The reaction [C4H9S]* + ZrCl4 → Cl* + [C4H9S]ZrCl3 at a full inhibitor layer of butanethiol (bound by BuSH + OH* → C4H9S* + H2O; 3.3 per nm²), less one molecule per cell, on amorphous HfO2 with 6.7 OH per nm² (1.19 nm² cell) was studied in rev-vdW-DF2//r2SCAN+rVV10 (remark: not checked against measurements; from a constrained structure, not a true saddle; one patch of a glass that a learned potential made), where its transition-state energy relative to the separated reactants equals -0.91 eV and its ΔE‡ (from the adsorbed state) equals 0.59 eV.
The reaction SiH(NMe2)3 → Si(NMe2)3* + H* (SiH(NMe2)3 = tris(dimethylamino)silane) at a full inhibitor layer of butanethiol (bound by BuSH → C4H9S* + ½ H2; 5.7 per nm²), less one molecule per cell, on bare Ru(0001) (1.57 nm² cell) was studied in r2SCAN+rVV10 (remark: not checked against measurements; a higher saddle may lie on the way), where its transition-state energy relative to the separated reactants equals 2.18 eV and its ΔE‡ (from the adsorbed state) equals 2.78 eV.